Task: estimate the DFT (r2SCAN) result for Ga$_2$O$_7$Sb$_2$Sr (R32, No. 155) (remark: without LO-TO splitting).
Answer: highest Γ-point phonon frequency 888 1/cm